DFT results

With HSE06, we obtain for Sc₆TcO₁₂ (space group R3̄, No. 148) a sizes of the largest moments within atomic spheres (Tc) of 0.57 μB.
With r2SCAN, we obtain for Ra₂LuPaO₆ (space group Fm3̄m, No. 225) a volume of 17 Å³/atom.
Calculations on Ni₅GaP (space group P4/mmm, No. 123) with r2SCAN yield a bulk modulus of 207 GPa.
With HSE06, we obtain for Y2Zr2O5S2 (space group I4/mmm) a calculated least direct gap of 3.38 eV and a calculated band gap with spin-orbit coupling of 3.34 eV.
Calculations on Hf₂NiAs (space group P2₁/m, No. 11) with r2SCAN yield a volume of 17 Å³/atom.
Calculations on Se₂S (space group P2₁, No. 4) with r2SCAN+rVV10 yield an energy above hull of 41 meV/atom, a cohesive energy of 2.79 eV/atom and a density of 3.93 g/cm³.
Calculations on Ho₄Si₂O₇S₃ (space group I4₁/amd, No. 141) with r2SCAN yield an electron mass (in the ab plane) of 1.9 m_e and an electron mass (along c) of 0.97 m_e.
Calculations on BaMg₃Pt₂ (space group C2/m, No. 12) with r2SCAN yield a formation energy of -0.7 eV/atom.
With r2SCAN, we obtain for Ni₁₂RhGa₃ (space group P4/mmm, No. 123) a nearest neighbours (Ni–Ga) of 2.49 Å, a nearest neighbours (Ni–Ni) of 2.50 Å and a nearest neighbours (Ni–Rh) of 2.51 Å.
Calculations on rhodochrosite (MnCO₃) (space group R3̄c, No. 167) with r2SCAN+U yield a shear modulus of 47.2 GPa, a Young's modulus of 124 GPa, a Poisson ratio of 0.31, a density of 3.69 g/cm³, a hydrostatic bulk modulus of 105 GPa and a universal anisotropy index of 0.89. Experiment gives MnCO3 (R-3c) a density of 3.7 g/cm³ (rhombohedral, single crystal) and a bulk modulus of 114 GPa (rhodochrosite).
Calculations on CrFeRu₂ (space group P4/mmm, No. 123) with r2SCAN yield a volume of 13 Å³/atom.
Calculations on ScPt₂Si₃ (space group C2/m, No. 12) with r2SCAN yield a field gradient Vzz (Sc) of 0.96 ×10²¹ V/m², a field gradient's asymmetry (Sc) of 0.61, a quadrupole coupling size (Sc) of 5.10 MHz and a highest NQR line (Sc) of 1.05 MHz.
With HSE06, we obtain for Na₂Si₃O₇ (space group P2₁/c, No. 14) a calculated band gap of 6.1 eV.
With r2SCAN+rVV10, we obtain for Sr₂NI (space group R3̄m, No. 166) a bulk modulus of 48 GPa.
Calculations on Ca₄YPd₅ (space group P4/mmm, No. 123) with r2SCAN yield a bulk modulus of 64 GPa.
Calculations on Zr₄CuGa (space group P4/mcc, No. 124) with r2SCAN yield a field gradient Vzz (Zr) of 6.21 ×10²¹ V/m², a field gradient's asymmetry (Zr) of 0.62, a quadrupole coupling size (Zr) of 26.4 MHz, a highest NQR line (Zr) of 7.45 MHz, a field gradient Vzz (Cu) of 1.53 ×10²¹ V/m² and a field gradient's asymmetry (Cu) of 0.00.